Calculations on Bi4TeSO12 [C222, No. 21] with r2SCAN+D3(BJ)-ATM yield a low-frequency dielectric constant of 49.